Hg3ZnTe4 (space group No. 38), at 4 gigapascals; DFT-PBEsol; atomic volume: 30 A^3/atom
Li2CdSnTe2Se2 (space group No. 42); MACE-MPA-0 (machine-learned potential); G_VRH: 11.51 GPa; E_Hill: 30.08 GPa; maximum phonon frequency at Γ (simulation cell): 332.5 cm^-1; E_mix (ref. Li2CdSnTe4 and Li2CdSnSe4, both I-42m): 4.833 meV atom⁻¹; Poisson's ratio from the Hill-averaged bulk and shear moduli: 0.306; longitudinal sound speed in the polycrystalline material: 3.017 km s⁻¹
Zn2In (space group No. 63); DFT-HSE06; lowest zone-center optical phonon frequency (negative if imaginary): 28.73 cm^-1
TiGa2Al (space group No. 119); SevenNet-l3i5 (machine-learned potential); G_VRH: 36.38 GPa; E_Hill: 98.26 GPa; elastic tensor component C11: 153.4 GPa; elastic tensor component C12: 117.3 GPa; elastic tensor component C13: 72.25 GPa; elastic tensor component C33: 160.3 GPa